Computed values

Formula & Space group & System & Theory & Remark & Result & experiment \\
\hline
PbF$_2$ & P$\bar{6}$2m, #189 & - & PBE & - & net spin moment 0.00 μB per atom & - \\
Mn5FeSi2 & P4/mmm & - & r2SCAN & - & formation energy -0.22 eV per atom & - \\
FeVO3 & R3c & transition: Néel & r2SCAN+U fit to orders & - & θ$_{CW}$ (fit to energies of magnetic configurations) -894 K & - \\
Mn2FeO3 & C2/m & - & r2SCAN+U & - & largest atom-resolved magnetic moment 4.24 μB & - \\
CaFe2S4 & I422 & - & r2SCAN & - & computed smallest valence-to-conduction band separation at the same k-point 1.32 eV & - \\
CuMnVO$_5$ & C2/c, #15 & - & a study of an altermagnet's splitting in HSE06 (with r2SCAN+U's k-mesh correction) & from a coarse k-mesh & HSE06-calculated average altermagnetic (AM) splitting of opposite-spin bands 0.110 eV & - \\
KMnCoP$_2$ & P4/nmm, #129 & - & r2SCAN & - & mass density 3.76 g/cm³; crystal binding energy relative to isolated atoms 3.71 eV per atom & - \\
MnFe$_2$O$_6$ & P312, #149 & - & HSE06 & - & bandgap calculated with the HSE06 hybrid functional 1.80 eV & - \\
MnRuCl$_6$ & R$\bar{3}$, #148 & - & r2SCAN+U & - & mass density 3.45 g/cm³; energy above the lowest-energy combination of other phases 61 meV atom⁻¹ & - \\
MnB2O4 & I-42d & - & PBEsol & - & frontier d-band width W 1.63 eV; magnitude of the largest tight-binding hopping matrix element of the frontier d bands 0.121 eV; energy spread of the frontier d-orbital levels 0.72 eV & - \\
Li3YCl6 & R3 & - & r2SCAN+rVV10 & - & V/N 21.2 Å³/atom & - \\
HfTa$_2$B$_7$ & P2/m, #10 & - & r2SCAN & - & formation energy -0.75 eV per atom & - \\
K$_2$CuNbS$_4$ & Fddd, #70 & - & r2SCAN & - & formation energy -1.25 eV per atom & - \\
BaMg$_2$Sb$_2$ & P$\bar{3}$m1, #164 & - & r2SCANh & - & computed band gap 1.59 eV & - \\
Li$_3$NbO$_4$ & I$\bar{4}$2m, #121 & start: r²SCAN & GW (G₀W₀@r2SCAN) & - & computed band gap 8.01 eV & - \\
Cs2NiHgH6 & Fm-3m & - & r2SCAN+rVV10 & - & net spin moment 0.00 μB per atom & - \\
LaYMn$_4$ & F$\bar{4}$3m, #216 & - & r2SCAN & - & V/N 21.4 Å³/atom & - \\
CaMn$_3$Si$_2$ & P6/mmm, #191 & - & r2SCAN & - & largest atom-resolved magnetic moment 3.13 μB; saturation magnetic polarisation J$_s$ 0.00 T; unsigned degree of spin polarisation at E$_F$ 0.0 %; energy change from FM to the most stable non-FM ordering -103 meV per magnetic atom & - \\
spinel CdCr2Se4 & Fd-3m & - & r2SCAN & - & mass density 5.60 g/cm³; energy above the lowest-energy combination of other phases -25 meV atom⁻¹; crystal binding energy relative to isolated atoms 3.43 eV per atom & density = 5.68 g/cm³ (spinel) \\
Ta$_3$Co$_8$Si$_3$ & Fm$\bar{3}$m, #225 & no spin & r2SCAN & - & formation energy -0.35 eV per atom & - \\
Y$_4$CF$_6$ & P4$_2$/nmc, #137 & - & r2SCAN & - & net spin moment 0.00 μB per atom & - \\
cubic KMnCl$_3$ & - & - & r2SCAN+rVV10 & - & computed band gap 3.75 eV & - \\
AgFeCl$_5$ & C2/m, #12 & - & r2SCAN+rVV10 & - & net spin moment 0.57 μB per atom & - \\
La$_2$HfN$_2$Se$_2$ & I4/mmm, #139 & - & r2SCAN with spin-orbit coupling & - & spin splitting at the top of the valence band with the r2SCAN meta-GGA 0.000 meV; r2SCAN Rashba coefficient α$_R$ at the valence band maximum 0.00 eV Å; r2SCAN spin splitting at the conduction band minimum 0.000 meV; α$_R$ (CBM, r2SCAN) 0.00 eV Å; valley splitting at the valence band maximum (r2SCAN) 0.000 meV & - \\
chalcopyrite AgGaS$_2$ & - & - & r2SCAN & - & mass density 4.66 g/cm³; energy above the lowest-energy combination of other phases -79 meV atom⁻¹; crystal binding energy relative to isolated atoms 3.54 eV per atom & density = 4.72 g/cm³ (chalcopyrite, X-ray) \\
K$_2$SrSnI$_6$ & C2, #5 & - & r2SCAN & - & V/N 48.2 Å³/atom & - \\
Cs$_2$NaAl$_3$F$_{12}$ & R$\bar{3}$m, #166 & - & r2SCAN & - & mass density 3.82 g/cm³; energy above the lowest-energy combination of other phases -28 meV atom⁻¹; crystal binding energy relative to isolated atoms 4.99 eV per atom & - \\
Ni2AlSbO6 & R3 & - & r2SCAN+U & - & formation energy -1.92 eV per atom & - \\
TcSi & Pm$\bar{3}$m, #221 & - & r2SCAN+rVV10 & - & net spin moment 0.00 μB per atom & - \\
EuVO$_3$ & Pm$\bar{3}$m, #221 & - & PBE & - & largest atom-resolved magnetic moment 6.57 μB; saturation magnetic polarisation J$_s$ 1.35 T; unsigned degree of spin polarisation at E$_F$ 61 %; energy change from FM to the most stable non-FM ordering -3 meV per magnetic atom & - \\
Cu2MnF6 & P21/c & - & r2SCAN+U & - & V/N 11.9 Å³/atom & - \\
Pd$_3$Cd & I4/mmm, #139 & no spin & r2SCAN & - & computed band gap 0.00 eV & - \\